| compound | space group | system | theory | result | lab value |
|---|---|---|---|---|---|
| zinc-blende cobalt monoxide | - | - | r2SCAN+rVV10 | net magnetization 0.00 μ_B/atom | - |
| Na2Mn2OS2 | I4/mmm | - | DFT-r2SCAN | maximal altermagnetic spin-splitting energy 1.35 eV; average AM spin splitting 0.582 eV; E(lowest non-altermagnetic order) − E(lowest altermagnetic order) 0.3 meV per magnetic atom | - |
| Cu2RbAs4 | Cmce | - | r2SCAN+rVV10 | ΔE_f -0.19 eV per atom | - |
| PtO2 | R-3m | compare: structure | DFT-PBE | equilibrium volume V_0 (GGA-PBE) 14.67 Å3/atom; PBE formation energy -0.478 eV per atom | PtO2 (phase not stated): formation enthalpy -134 kJ/mol (298 K) |
| GdTlTe2 | R-3m | - | DFT-r2SCAN | G 19.8 GPa; modulus of elasticity 49 GPa | - |
| CrLaSrO4 | I4mm | - | DFT-r2SCAN | ΔE_f -3.15 eV per atom | - |
| RbCo2O6Te | R3 | - | r2SCAN+rVV10 | ΔE_f -1.17 eV per atom | - |
| GaRh2Fe5 | I-4m2 | - | DFT-r2SCAN | largest local moment 3.07 Bohr magnetons; magnetic polarization J 1.74 T; magnitude of the spin polarisation P at the Fermi energy 31 %; FM stabilisation energy against the most favourable competing order 59.9 meV per magnetic atom | - |